DFT results

ordinary-density a-SiO2 constructed with a bond-switching algorithm, reaction Si-O + HBr → Si-Br + H-O of one molecule with one Si-O bond, at one typical 1.6 Å bond of the attacked SiO4 unit, leaving O shared by 2 Si with a bond angle of 155°, transition-state values
functional: r2SCAN+rVV10
remark: the glass is a bond-switching model; the attacked bond doesn't fully break
Bader charge on the attacked Si atom: 3.20 e
Bader charge q(O) of the leaving atom: -1.51 e
Bader charge q of the Br from the incoming molecule: -0.69 e
net Bader charge on the transferring H: 0.68 e